First-principles data

Q: What does HSE06+D3(BJ) give for a sheet of Hf2TaSe3Te3 (space group Cm) (2 layers)?
A: The density of states within about 0.2 eV of the Fermi level is 0.292 states/eV per atom.

Task: estimate the HSE06 result for a slab model of the (110) surface of Ir8Ru (about 12 Å thick ({100} on the underlying cubic axes), with Ni for the outermost Ir).
Answer: density of states within about 0.2 eV of the Fermi level 0.735 states/eV per atom

Q: What does PBEsol give for the (10-11) surface of Pt4Rh (space group R-3m) (7.1 Å film)?
A: The density of states within about 0.2 eV of the Fermi level is 1.719 states/eV per atom.

Q: What does PBEsol give for the (10-10) surface of IrLa6Sn2 (space group P-62m) (14.7 Å film)?
A: The density of states within about 0.2 eV of the Fermi level is 1.105 states/eV per atom.

Q: What does r²SCAN give for the (100) surface of AlCu8 (space group I4/mmm) (7.6 Å film) (remark: doubtful)?
A: The density of states within about 0.2 eV of the Fermi level is 0.282 states/eV per atom.

Q: What does HISS give for the (101) surface of La3Zn2 (space group I4/mmm) (11.0 Å film)?
A: The density of states within about 0.2 eV of the Fermi level is 0.807 states/eV per atom.

Task: estimate the HSE06 result for the (100) surface of Ag4Au5 (space group I4/mmm) (4.3 Å film) (remark: doubtful).
Answer: density of states within about 0.2 eV of the Fermi level 0.193 states/eV per atom

Q: What does r2SCAN+SOC give for the (010) surface of GeSc3Te2 (space group C2/c) (12.0 Å film)?
A: The density of states within about 0.2 eV of the Fermi level is 0.630 states/eV per atom.

Q: What does HSE06 give for GaHfPdRu (space group I-4m2)?
A: The density of states within about 0.2 eV of the Fermi level is 0.208 states/eV per atom and the mean Fermi velocity is 8.626 10⁵ m/s.

Task: estimate the PBEsol result for a (110) film of Fe5WSi4 (about 8 Å thick (on the ordered crystal's own axes)).
Answer: density of states within about 0.2 eV of the Fermi level 0.845 states/eV per atom

Q: What does optB88-vdW give for a slab model of the (10-10) surface of GeNi3Si2Ti3 (about 10 Å thick (on the ordered crystal's own axes), with Pb for the outermost Si)?
A: The density of states within about 0.2 eV of the Fermi level is 0.834 states/eV per atom.

Task: estimate the PBEsol result for the (100) surface of Ag2Cu7 (space group C2/m) (15.6 Å film).
Answer: density of states within about 0.2 eV of the Fermi level 0.294 states/eV per atom

Task: estimate the HSE06 result for the (100) surface of Pt10GeSi4 (space group C2/m) (10.2 Å film).
Answer: density of states within about 0.2 eV of the Fermi level 0.260 states/eV per atom

Q: What does HSE06 give for the (10-10) surface of CoIrTa (space group P6_3/mmc) (7.3 Å film)?
A: The density of states within about 0.2 eV of the Fermi level is 0.236 states/eV per atom.

Q: What does HSE12s give for CoGe4La2Pt (space group Amm2)?
A: The density of states within about 0.2 eV of the Fermi level is 0.364 states/eV per atom.

Q: What does PBEsol give for a slab model of the (110) surface of Pd2TiZr (about 13 Å thick (on the ordered crystal's own axes), with Zn for the outermost Pd)?
A: The density of states within about 0.2 eV of the Fermi level is 1.107 states/eV per atom, the spin polarisation near the Fermi level is 10.35 % and the largest spin moment on one atom is 0.941 μB.

Q: What does PBEsol give for La2Ni3Si2 (space group C2/m)?
A: The density of states within about 0.2 eV of the Fermi level is 0.706 states/eV per atom, the shear modulus (Hill average) is 36.49 GPa, the Young's modulus (Hill average) is 98.25 GPa, the Poisson's ratio (Hill average) is 0.346, the longitudinal speed of sound in a polycrystal is 4.712 km/s and the transverse speed of sound in a polycrystal is 2.285 km/s.

Q: What does HSE12 give for a slab model of the (010) surface of NbPd2 (about 10 Å thick, with Pt for the outermost Pd)?
A: The density of states within about 0.2 eV of the Fermi level is 0.513 states/eV per atom.

Q: What does r2SCAN+rVV10 give for ZrMnGe (space group I4/mmm)?
A: The density of states within about 0.2 eV of the Fermi level is 0.528 states/eV per atom, the spin polarisation near the Fermi level is -17.07 % and the largest spin moment on one atom is 3.821 μB.

Task: estimate the PBEsol result for the (10-10) surface of In2NTi6 (space group P-3m1) (5.1 Å film).
Answer: density of states within about 0.2 eV of the Fermi level 1.741 states/eV per atom

Task: estimate the r²SCAN result for the (10-11) surface of GaMg3 (space group R-3m) (10.4 Å film) (remark: doubtful: the cells may differ in a second way, such as a distortion that only some of them made, so their differences needn't come from the stated change).
Answer: density of states within about 0.2 eV of the Fermi level 0.279 states/eV per atom

Task: estimate the r²SCAN result for SrCaInN (space group Cmcm).
Answer: density of states within about 0.2 eV of the Fermi level 0.297 states/eV per atom

Q: What does LDA give for a slab model of the (110) surface of Ag6AuZn2 (about 11 Å thick (on the ordered crystal's own axes))?
A: The density of states within about 0.2 eV of the Fermi level is 0.225 states/eV per atom.

Task: estimate the r²SCAN result for CaNiRuGe2 (space group I-4m2).
Answer: density of states within about 0.2 eV of the Fermi level 0.338 states/eV per atom